Crystal  Space group  Method  Result
Rh4PdPt5  P4/mmm, #123  r²SCAN  interband ε2 (0.5 eV) 250; interband ε2 (0.75 eV) 102; interband ε2 (1 eV) 58; interband ε2 (1.25 eV) 42; interband ε2 (1.5 eV) 34; interband ε2 (2 eV) 24
WCr2Ni9  P4/mmm  r²SCAN  interband ε2 (3 eV) 21; interband ε2 (5 eV) 7.5
SrPtAl9  P6_3/mmc, #194  r²SCAN  interband ε2 (0.5 eV) 54; interband ε2 (0.75 eV) 66; interband ε2 (1 eV) 58; interband ε2 (1.25 eV) 52; interband ε2 (1.5 eV) 40; interband ε2 (2 eV) 36
Mg2Ir3In  Cmmm, #65  r²SCAN  interband ε2 (3 eV) 10; interband ε2 (5 eV) 6.4
Sr2Pd3PtSb4  P-4m2, #115  r²SCAN  interband ε2 (0.5 eV) 91; interband ε2 (0.75 eV) 46; interband ε2 (1 eV) 30; interband ε2 (1.25 eV) 21; interband ε2 (1.5 eV) 14; interband ε2 (2 eV) 7.8
SrZr3N4  P6_3/mmc, #194  r²SCAN  interband ε2 (3 eV) 1.8; interband ε2 (5 eV) 5.4
Ag5AuTe4  C2/m  r2SCAN+rVV10  interband ε2 (0.5 eV) 14; interband ε2 (0.75 eV) 18; interband ε2 (1 eV) 12; interband ε2 (1.25 eV) 9.0; interband ε2 (1.5 eV) 8.9; interband ε2 (2 eV) 13
Ca2Rh4ZnSn3  P-4m2, #115  r²SCAN  interband ε2 (3 eV) 8.2; interband ε2 (5 eV) 4.9
Pt2InBi2  P2_1/m, #11  r²SCAN  interband ε2 (0.5 eV) 66; interband ε2 (0.75 eV) 59; interband ε2 (1 eV) 51; interband ε2 (1.25 eV) 34; interband ε2 (1.5 eV) 28; interband ε2 (2 eV) 20
Ca3Pd9B2Bi  P-3m1, #164  r²SCAN  interband ε2 (0.5 eV) 76; interband ε2 (0.75 eV) 61; interband ε2 (1 eV) 41; interband ε2 (1.25 eV) 30; interband ε2 (1.5 eV) 22; interband ε2 (2 eV) 16
Mg3CuAu2  Cmmm  r²SCAN  interband ε2 (3 eV) 3.4; interband ε2 (5 eV) 3.1
Rh6Zn5Ga  Cmmm, #65  r²SCAN  interband ε2 (3 eV) 12; interband ε2 (5 eV) 4.1
Ba2Pt7Al12  P-6  r²SCAN  interband ε2 (3 eV) 14; interband ε2 (5 eV) 7.2
CaNi2Sn  R-3m, #166  r²SCAN  interband ε2 (0.5 eV) 2.5; interband ε2 (0.75 eV) 2.2; interband ε2 (1 eV) 5.3; interband ε2 (1.25 eV) 13; interband ε2 (1.5 eV) 12; interband ε2 (2 eV) 8.4
LaPd2Ga5  Immm, #71  r²SCAN  interband ε2 (0.5 eV) 51; interband ε2 (0.75 eV) 40; interband ε2 (1 eV) 34; interband ε2 (1.25 eV) 34; interband ε2 (1.5 eV) 29; interband ε2 (2 eV) 24
Sc3Sn  Pm-3m, #221  r²SCAN  interband ε2 (0.5 eV) 52; interband ε2 (0.75 eV) 36; interband ε2 (1 eV) 23; interband ε2 (1.25 eV) 17; interband ε2 (1.5 eV) 12; interband ε2 (2 eV) 15
La3Pt2Ga3  Cmcm, #63  r²SCAN  interband ε2 (0.5 eV) 71; interband ε2 (0.75 eV) 50; interband ε2 (1 eV) 38; interband ε2 (1.25 eV) 27; interband ε2 (1.5 eV) 21; interband ε2 (2 eV) 12
Y6AuIn5  Cmmm, #65  r²SCAN  interband ε2 (3 eV) 12; interband ε2 (5 eV) 5.9
Ba2PdAu  P4/mmm, #123  r²SCAN  interband ε2 (3 eV) 8.1; interband ε2 (5 eV) 6.5
Mg5Ag4Au  P4/mmm  r²SCAN  interband ε2 (0.5 eV) 29; interband ε2 (0.75 eV) 21; interband ε2 (1 eV) 17; interband ε2 (1.25 eV) 12; interband ε2 (1.5 eV) 13; interband ε2 (2 eV) 19
ZrRh2Zn  P4/mmm, #123  r²SCAN  interband ε2 (3 eV) 14; interband ε2 (5 eV) 14
La2Pd3GaAs4  P-4m2  r²SCAN  interband ε2 (3 eV) 13; interband ε2 (5 eV) 8.2
Ti5RhGa6  Immm, #71  r²SCAN  interband ε2 (0.5 eV) 72; interband ε2 (0.75 eV) 48; interband ε2 (1 eV) 43; interband ε2 (1.25 eV) 28; interband ε2 (1.5 eV) 27; interband ε2 (2 eV) 19
ScTaRh2  P4/mmm, #123  r²SCAN  interband ε2 (3 eV) 12; interband ε2 (5 eV) 13